Simulation summary

| crystal | theory | remark | adatom adsorption energy, E_ads = E(slab+atom) − E(slab) − E(atom) [eV] |
|---|---|---|---|
| single Co adatom on a coherently strained Ru bilayer on a substrate of Cu(111) | GGA-PBEsol | the same calculation in r2SCAN+rVV10 missed its lab check on metal adatoms; the adatom is partly embedded, or the surface buckles under it; probably depends on the cell's size; the added element's arrangement is assumed | -6.703 |